Calculated properties

With r2SCAN+rVV10, we obtain for ScPtGe(101) surface (Pnma) a surface energy of 1.59 J m-2.
Calculations on CdGa₄Sb₄Se(11-23) surface (R3m) with r2SCAN+rVV10 yield a surface energy of 0.76 J m-2.
Calculations on the (101) surface of AgCu2AsS4 (I-42m) with r2SCAN yield a surface energy of 0.37 J m-2.
With r2SCAN+rVV10, we obtain for Ag₂BeSiS₄(010) surface (Pc) a surface energy of 0.42 J m-2.
Calculations on Zn₃Ta₂O₈(22-1) surface (C2/c) with r2SCAN yield a surface energy of 0.93 J m-2.
With r2SCAN, we obtain for LaMg₅Ga₂(010) surface (Immm) a surface energy of 0.83 J m-2.
Calculations on Ta₂GeC(0001) surface (P6₃/mmc) with r2SCAN yield a surface energy of 2.27 J m-2.
With r2SCAN, we obtain for YVB₄(041) surface (Pbam) a surface energy of 2.53 J m-2.
Calculations on the (103) surface of Mn2Al (I4/mmm) with r2SCAN yield a surface energy of 1.51 J m-2.
With r2SCAN, we obtain for SmMn₆Sn₆(10-11) surface (P6/mmm) a surface energy of 0.89 J m-2.
With r2SCAN, we obtain for V₃Re(211) surface (Fm-3m) a surface energy of 3.38 J m-2.
With PBEsol, we obtain for YGe₃(021) surface (Cmcm) a surface energy of 1.00 J m-2.
With r2SCAN+rVV10, we obtain for cubic double perovskite Sr₂AlNbO₆(311) surface a surface energy of 1.63 J m-2.
With r2SCAN, we obtain for Zr₃TiSn₄O₁₂(031) surface (Pm) a surface energy of 0.86 J m-2.
Calculations on the (110) surface of Lu2UO6 (Immm) with r2SCAN yield a surface energy of 0.83 J m-2.
Calculations on the (110) surface of Y4C2F (Imma) with r2SCAN yield a surface energy of 1.02 J m-2.
Calculations on the (170) surface of TiVB3 (Cmcm) with r2SCAN yield a surface energy of 3.48 J m-2.
Calculations on HfTi₃C₄(010) surface (Cmmm) with r2SCAN yield a surface energy of 1.78 J m-2.
With r2SCAN, we obtain for VSbO₅(100) surface (Cc) (remark: may be polar) a surface energy of 0.60 J m-2.
With r2SCAN+D4, we obtain for LaAsTe(112) surface (Pnma) a surface energy of 0.79 J m-2.
With r2SCAN, we obtain for the (11-21) surface of Ta2CuGa3 (P63/mmc) a surface energy of 1.85 J m-2.
With r2SCAN, we obtain for the (0001) surface of HfZr2C (R-3m) a surface energy of 1.78 J m-2.
With PBEsol, we obtain for La₃TiO(100) surface (Pm-3m) a surface energy of 0.93 J m-2.
Calculations on Ba₃Ta₄O₁₂(310) surface (Im-3m) with PBEsol yield a surface energy of 1.31 J m-2.